Computed values

## an O vacancy with added N near the interface of amorphous SiO2 on amorphous InGaZnO4 (model 2), 5.7 Å into the amorphous SiO2 from interface 1
TASK results
remark: one site in one model; shallow levels aren't counted
stable charge with the Fermi level at the VBM of amorphous InGaZnO4: 0.00 e
stable charge with the Fermi level at the CBM of amorphous InGaZnO4: -1 e

## an O vacancy with 2 N in place of 2 O beside it near the interface of amorphous Al2O3 on amorphous InGaZnO4, 1.2 Å into the amorphous Al2O3 from interface 1
TASK results
remark: one site in one model; shallow levels aren't counted; the defect moves or rebonds away from this site; includes a wider rearrangement of the stack
stable charge with the Fermi level at the VBM of amorphous InGaZnO4: 4 e
stable charge with the Fermi level at the CBM of amorphous InGaZnO4: 0.00 e